BaNi$_2$S$_4$ in P2$_1$/m, #11
functional: HSE
calculated smallest direct gap: 2.16 eV
calculated band gap including spin-orbit coupling: 1.97 eV

Ba$_2$CuO$_2$F$_2$ in I4/mmm, #139
functional: HSE
calculated smallest direct gap: 2.92 eV

Ag$_2$TcBr$_6$ in R$\bar{3}$, #148
functional: HSE
calculated smallest direct gap: 2.09 eV

CuAu2InO6 in C2/c
functional: HSE
calculated smallest direct gap: 2.10 eV
calculated band gap including spin-orbit coupling: 1.83 eV
calculated SOC-corrected minimum direct gap: 2.04 eV

BiZrCl2 in P-1
functional: HSE
calculated smallest direct gap: 0.87 eV
calculated band gap including spin-orbit coupling: 0.83 eV
calculated SOC-corrected minimum direct gap: 0.89 eV

SrPb$_2$NpO$_6$ in R3, #146
functional: HSE
calculated smallest direct gap: 3.47 eV

CsCl-type RbBr
functional: HSE
calculated smallest direct gap: 5.57 eV
calculated band gap including spin-orbit coupling: 5.37 eV
expt.: RbBr (Fm-3m): band gap = 7.7 eV (single crystal)

Sr$_3$OS$_2$ in P$\bar{3}$m1, #164
functional: HSE
calculated smallest direct gap: 3.95 eV
calculated band gap including spin-orbit coupling: 3.44 eV